Calculated properties

* Ti substituting for Ni at the Σ3 (111)[1-10] symmetric tilt grain boundary in CsCl-type NiAl, 7.04 solutes per nm² of boundary: PBEsol + Landauer transport (remark: the same calculation in r2SCAN missed its lab check on pure metals' clean boundaries; the solute changed the boundary's structure; may not be converged) increase in resistance-area product over the clean boundary 2.47 fΩ m², RA 3.15 fΩ m², mean electron reflectance 77.3 %, Landauer conductance per unit area 0.2454 ×10¹⁵ S/m²
* Co in fcc Ir (at the Σ3 (112)[1-10] STGB), dopant on Ir site, 2.76 dopant atoms/nm²: LDA + Landauer transport (remark: the same calculation in r2SCAN missed its lab check on pure metals' clean boundaries; the functionals differ widely on the added resistance; what a magnetic solute adds depends strongly on the functional; the functionals differ on the solute's moment; may not be converged) increase in resistance-area product over the clean boundary 0.042 fΩ m², RA 0.599 fΩ m², mean electron reflectance 54.8 %, Landauer conductance per unit area 0.9146 ×10¹⁵ S/m²
* Cu segregated to the Σ11 (113)[1-10] symmetric tilt GB in face-centred cubic Al, dopant on Al site, 1.08 dopant atoms/nm²: LAK + Landauer transport (remark: the same calculation in r2SCAN missed its lab check on pure metals' clean boundaries; may not be converged) increase in resistance-area product over the clean boundary 0.019 fΩ m², RA 0.380 fΩ m², mean electron reflectance 34.9 %, Landauer conductance per unit area 0.9175 ×10¹⁵ S/m²
* Ag-decorated (11-21)[1-100] symmetric tilt grain boundary in hcp Ru, dopant on Ru site, 2.39 dopant atoms/nm²: r2SCAN + Landauer transport (remark: this method missed its lab check on pure metals' clean boundaries; may not be converged) increase in resistance-area product over the clean boundary 0.114 fΩ m², RA 0.510 fΩ m², mean electron reflectance 44.4 %, Landauer conductance per unit area 0.8712 ×10¹⁵ S/m²
* B solutes at the coherent Σ3 (112) twin, tilt axis [1-10], in bcc W, interstitial, 2.71 solute atoms/nm²: LAK + Landauer transport (remark: the same calculation in r2SCAN missed its lab check on pure metals' clean boundaries; may not be converged) increase in resistance-area product over the clean boundary 0.3 fΩ m², RA 1.40 fΩ m², mean electron reflectance 50.6 %, Landauer conductance per unit area 0.3612 ×10¹⁵ S/m²
* bcc Mo Σ9 (114)[1-10] symmetrical tilt grain boundary containing Sc, dopant on Mo site, 1.19 dopant atoms/nm²: r2SCAN + Landauer transport (remark: this method missed its lab check on pure metals' clean boundaries; may not be converged) increase in resistance-area product over the clean boundary 0.008 fΩ m², RA 0.899 fΩ m², mean electron reflectance 52.5 %, Landauer conductance per unit area 0.5840 ×10¹⁵ S/m²
* ruthenium substituted on the Cu sublattice at the symmetric (112)[1-10] tilt grain boundary in θ-CuAl2, 1.21 solutes per nm² of boundary: PBEsol + Landauer transport (remark: the same calculation in r2SCAN missed its lab check on pure metals' clean boundaries; may include another fault beside the boundary; a lower structure may exist; may not be converged) increase in resistance-area product over the clean boundary 0.128 fΩ m², RA 0.644 fΩ m², mean electron reflectance 39.8 %, Landauer conductance per unit area 0.6186 ×10¹⁵ S/m²
* P-decorated Σ9 [1-10] (221) symmetrical tilt GB in CsCl-type RuAl (P on Ru sites), 1.25 solutes per nm² of boundary: LAK + Landauer transport (remark: the same calculation in r2SCAN missed its lab check on pure metals' clean boundaries; may not be converged) increase in resistance-area product over the clean boundary 0.283 fΩ m², RA 1.18 fΩ m², mean electron reflectance 62.0 %, Landauer conductance per unit area 0.5234 ×10¹⁵ S/m²